Computed values

| Crystal | Symmetry | Functional | Calculated band-gap energy [eV] | experimental value |
|---|---|---|---|---|
| InSn4Te5 | R-3m | r2SCAN+rVV10 | 0.00 | - |
| monoclinic C1 Co1 Li3 O7 P1 | P2<sub>1</sub>/m, no. 11 | HSE06 | 4.87 | - |
| cubic Eu1 F6 Fr2 Rb1 | Fm-3m, no. 225 | HSE06 | 5.28 | - |
| monoclinic F6 Fe1 Rb1 Sc1 | C2, no. 5 | HSE06 | 4.13 | - |
| orthorhombic Ir1 Rh2 Zn8 | Immm, no. 71 | r2SCAN | 0.00 | - |
| rhombohedral Mo3 S4 | R-3, no. 148 | HSE06 | 0.00 | band gap 0 eV (Mo6PbS8 type, a metal, no gap) |
| monoclinic As2 F18 Pb1 Xe3 | C2/m, no. 12 | HSE06 | 4.40 | - |
| trigonal Bi2 Mg2 Ra1 | P-3m1, no. 164 | HSE06 | 0.85 | - |